First-principles data

La₂Te in Pnma, (103) face by r2SCAN+rVV10 -> workfunction 2.97 eV
Ga₂Mn₅Si in I4/mmm by r²SCAN -> average volume per atom 12.8 Å³ per atom
Pd₈Se in I4/mmm by r2SCAN, from the optical spectrum -> Drude plasma frequency 3.96 eV
Zn2Ge3O8 in P4332 by G₀W₀@r2SCAN (with r2SCAN's spin-orbit coupling added) -> computed direct bandgap E_g,dir (G0W0 with SOC) 5.32 eV, computed G₀W₀+SOC gap difference E_g(direct) − E_g(fundamental) 0.07 eV
chalcopyrite-type SnZnSb₂ by r2SCAN+rVV10 -> D_calc 5.72 g/cm3, energy above the lowest-energy combination of other phases -41 meV atom⁻¹, cohesive energy per atom 2.77 eV per atom; vs measured: density = 5.752 g/cm³ (chalcopyrite, X-ray)
Al₂ZnGeN₄ in Pmn2₁, temperature: 300 by r²SCAN -> largest eigenvalue of κ_lat (r2SCAN, phonon BTE, T = 300 K) 77.08 W/mK, isotopically pure average lattice thermal conductivity at room temperature (r2SCAN, BTE) 77.59 W/mK, fractional four-phonon contribution to the inverse lifetime of heat-carrying phonons at room temperature from Boltzmann transport theory at the r2SCAN level 3.0 %, phonon MFP at 50% of cumulative κ_L at room temperature from the Boltzmann transport equation with r2SCAN 589.7 nm, r2SCAN phonon thermal conductivity in the a direction at room temperature from Boltzmann transport theory 77.08 W/mK, lattice contribution to the thermal conductivity along b at room temperature (Boltzmann transport, r2SCAN meta-GGA) 65.63 W/mK
SnIn₂ZnSr in I4mm by r²SCAN -> total magnetic moment per atom 0.00 μ_B/atom
ordered Ga₀.₅Al₀.₅Sb in R3m by r2SCAN+rVV10 -> r2SCAN phonon thermal conductivity in the a direction at room temperature from Boltzmann transport theory 41.18 W/mK, lattice contribution to the thermal conductivity along b at room temperature (Boltzmann transport, r2SCAN meta-GGA) 41.18 W/mK, lattice thermal conductivity along [001] at room temperature obtained by solving the BTE with r2SCAN force constants 38.12 W/mK, phonon MFP at 50% of cumulative κ_L at room temperature from the Boltzmann transport equation with r2SCAN 821.7 nm, isotopically pure average lattice thermal conductivity at room temperature (r2SCAN, BTE) 41.03 W/mK, fractional four-phonon contribution to the inverse lifetime of heat-carrying phonons at room temperature from Boltzmann transport theory at the r2SCAN level 19.0 %